Simulation summary

## CH3CH2I(ads) → CH2CH2I(ads) + H(ads) on the Pt(111) surface
harmonic transition-state theory on RPBE//rev-vdW-DF2 results
remark: further bonds break past the saddle
log10 of the rate constant of the forward reaction in s⁻¹ at 200 °C: 10.1
log10 of the rate constant of the forward reaction in s⁻¹ at 300 °C: 10.5
log10 of the rate constant of the forward reaction in s⁻¹ at 400 °C: 10.8
log10(k_rev/s⁻¹) at 300 °C, per site at unit coverages: 12.9
log10 of the reactive sticking coefficient at 300 °C: -4.8

## fluorine loss from adsorbed SiFI3 (SiFI3* → SiI3* + F*) on the Si/Ti-terminated C54-TiSi2(131) slab with bulk axes a < b < c
harmonic transition-state theory on rev-vdW-DF2 results
remark: this method missed its lab check on barriers; an adsorbate has partly split; close to its periodic image, so may depend on the cell's size; the path may rise further; it probably has a faster way to split; only an estimate, as no saddle converged
log10 of the rate constant of the forward reaction in s⁻¹ at 200 °C: 5.7
log10 of the rate constant of the forward reaction in s⁻¹ at 300 °C: 6.9
log10 of the rate constant of the forward reaction in s⁻¹ at 400 °C: 7.7

## Al(N(CH3)2)F(ad) dissociation to AlF(ad) + N(CH3)2(ad) over NiAl(100) with Al termination
harmonic transition-state theory on r2SCAN+rVV10//rev-vdW-DF2 results
remark: the same calculation in rev-vdW-DF2 missed its lab check on barriers
log10 of the rate constant of the forward reaction in s⁻¹ at 200 °C: 3.0
log10 of the rate constant of the forward reaction in s⁻¹ at 300 °C: 4.8
log10 of the rate constant of the forward reaction in s⁻¹ at 400 °C: 6.1
log10(k_rev/s⁻¹) at 300 °C, per site at unit coverages: 3.6

## reaction H2O* + I* → HI* + OH* on Al/Cu-terminated θ-CuAl2(101)
harmonic transition-state theory on optB88-vdW//rev-vdW-DF2 results
remark: the same calculation in rev-vdW-DF2 missed its lab check on barriers
log10 of the forward rate constant in site⁻¹ s⁻¹ at 200 °C and unit coverages: 5.8
log10 of the forward rate constant in site⁻¹ s⁻¹ at 300 °C and unit coverages: 7.0
log10 of the forward rate constant in site⁻¹ s⁻¹ at 400 °C and unit coverages: 7.8
log10(k_rev/s⁻¹) at 300 °C, per site at unit coverages: 11.6